formula & symmetry & case & functional & remark & DOS within ~0.2 eV of E$_F$ [states/eV per atom] \\
\hline
NbBiCl & P3m1 & sheet, 4 layers & SCAN & doubtful: the differences between the cells may be largely numerical noise or rounding & 0.512 \\